Simulation summary

low quartz (SiO2), substitutional carbon on the oxygen site neighboring substitutional carbon on the oxygen site (C_O–C_O), charge -1, C1 symmetry, local vibrational mode: the 2nd highest of 2, shared by the defect's C and C, in a phonon gap / r²SCAN / angle of the motion from the c axis (for the other of the defect's two C): 33 degrees